First-principles data

| Formula | Space group | System | Method | Result |
|---|---|---|---|---|
| VGe$_{3}$ | #223 | hafnium-for-vanadium substitution (Hf$_\text{V}$), 12.5% Hf | PBEsol | density of electronic states g(E) within roughly 0.4 eV on either side of the Fermi level 0.687 states/eV per atom; spin polarisation in the vicinity of the Fermi level -8.52 %; total magnetization of the cell 11.54 μB; max. atomic spin moment m$_{s}$ 1.421 μB |
| In$_{3}$GaScAlN$_{6}$ | #8 | - | PBEsol | average volume per atom 13.7 Å³/atom |